DFT results

| Crystal | Space group | System | Method | d(Ni–Al) of the most stretched bond at tensile strain ε = 0% [Å] | d(Ni–Al) of the most stretched bond at tensile strain ε = 1% [Å] | d(Ni–Al) of the most stretched bond at tensile strain ε = 2.5% [Å] | d(Ni–Al) of the most stretched bond at tensile strain ε = 5% [Å] | d(Ni–Al) of the most stretched bond at tensile strain ε = 7.5% [Å] | d(Ni–Al) of the most stretched bond at tensile strain ε = 10% [Å] |
|---|---|---|---|---|---|---|---|---|---|
| cubic nickel monoaluminide (NiAl) | #221 | uniaxial tension along [111] superimposed on a constant hydrostatic pressure of 8 GPa, other stress components relaxed, stress and strain relative to the hydrostatic state | r2SCAN | 2.443 | 2.468 | 2.505 | 2.566 | 2.627 | 2.688 |